First-principles data

Formula	Symmetry	System	Functional	Result
Ta₂NbN₃	P6̄	-2% isotropic strain within the (101̄0) plane	DFT-PBEsol	calculated band gap Eg 0.00 eV
HfSiC₂	P3m1	-	SevenNet-l3i5 (machine-learned potential)	lowest zone-center optical phonon frequency (negative if imaginary) 24.92 cm⁻¹
La2YScO6	P3m1	-	DFT-PBEsol	calculated direct band gap 3.307 eV
Sc₃NbN₄	Pm3̄m	-	DFT-PBEsol	DOS near EF (about ±0.2 eV) 0.204 states/eV per atom; Hill shear modulus 184.3 GPa; E_VRH 443.2 GPa; second-order elastic constant C11 526.4 GPa; second-order elastic constant C12 109.2 GPa; second-order elastic constant C44 169.6 GPa